Within r²SCAN, Cu7O3 (space group Pmmm) (remark: the magnetic order is undecided) is found to have a net moment of 0.01 μB per atom.
Within r2SCAN+rVV10, Ni2SiTe4 (space group I4/mmm) is found to have a volume of 23.4 Å³ per atom.
In the lab, MnS (α, Fm-3m) shows an ordered moment of 5 μB (for Mn, 4.2 K). MnS (manganese sulfide) (space group P-3m1) was studied in r2SCAN+rVV10, where its largest atomic moment equals 4.16 μB, its magnetisation equals 0.00 T and its lead of parallel spins over the best other order equals -158 meV per magnetic atom.
NiIn2Sb3 (space group I4cm) was studied in r2SCAN+rVV10, where its net moment equals 0.00 μB per atom.